Simulation summary

According to harmonic transition-state theory on rev-vdW-DF2, the surface reaction hfac(ads) + N₂H₄(ads) → Hhfac(ads) + NH₂NH(ads) on Rh(100) (Hhfac: hexafluoroacetylacetone (enol), hfac: hexafluoroacetylacetonate) (remark: this method missed its lab check on barriers) has a log10 of the backward rate constant in s⁻¹ (300 °C, per site at unit coverages) of 9.4.